First-principles data

Calculations on VIr (space group Pm-3m) with LDA (remark: doubtful; without LO-TO splitting) yield a highest phonon wavenumber at q = 0 (without LO–TO splitting) of 123 cm-1.
With MACE-MPA-0 (machine-learned potential), we obtain for orthorhombic CdMnTe2 (space group Pmm2) (remark: not the ground state) a formation energy of -0.32 eV per atom.
Calculations on trigonal Ta2TiSi3C6 (space group P3m1) with PBEsol yield a lowest optical phonon frequency at Γ (imaginary shown as negative) of 45.96 cm-1.
With HSE12, we obtain for trigonal Be2SrAs2 (space group P-3m1) a mean atomic volume of 18.9 Å^3/atom.